Computed values

According to SevenNet-0 (machine-learned potential), ordered GaP0.4As0.6 [R3m] has an average volume per atom of 22.5 A^3/atom.